crystal	symmetry	theory	density of states within about 0.4 eV of the Fermi level [states/eV per atom]
HfTa2Ti3N6	P-6m2	OFR2	0.386